Simulation summary

ilmenite-type LiNbO3 in R-3, (10-11) surface, 8.7 Å film by DFT-PBE → electron affinity (EA) 3.64 eV; vs experiment: LiNbO3 (R3c): electron affinity = 1.5 eV
ordered Cd0.75Hg0.25Te in #8, (0 1 0) facet, film thickness 9.2 Å by DFT-PBEsol → electron affinity (EA) 3.95 eV
zinc-blende TiC in F-43m, (110) surface, 10.0 Å film by DFT-PBEsol → electron affinity (EA) 3.43 eV
6H-ZnS, (10-10) facet, film thickness 4.3 Å by revPBE+D3 → electron affinity (EA) 3.65 eV; vs experiment: ZnS (cubic, F-43m): electron affinity = 3.9 eV (298 K)
PbSnSSe in R3m, (11-20) surface, 4.3 Å film by HSE03 → electron affinity (EA) 3.24 eV
ScGaN2 in P3m1, (11-20) surface, 10.2 Å film by DFT-PBEsol → electron affinity (EA) 2.28 eV
indium gallium phosphide InGa2P3 in #186, (10-10) facet, film thickness 3.4 Å by DFT-PBEsol → electron affinity (EA) 3.47 eV
yttrium scandium nitride Y2Sc3N5 in #71, (0 1 0) facet, film thickness 9.4 Å by DFT-PBEsol → electron affinity (EA) 3.04 eV
BiSbSe2Te, atomically thin sheet by PBE+D3 → electron affinity (EA) 4.66 eV
Sc4InN5 in I4/m, (100) surface, 7.2 Å film by DFT-PBE → electron affinity (EA) 2.27 eV
NaNbO3 in R3c, (11-20) surface, 10.8 Å film by DFT-PBE → electron affinity (EA) 3.93 eV
Al2Si2O7 in C2/c, (001) surface, 13.2 Å film by optB88-vdW → electron affinity (EA) 2.25 eV